First-principles data

derived from the RPA on formation and cohesion (on PBEsol's orbitals) gives BaPd (space group Cmcm) a formation energy of a compound per Ba atom by the RPA of -1.13 eV.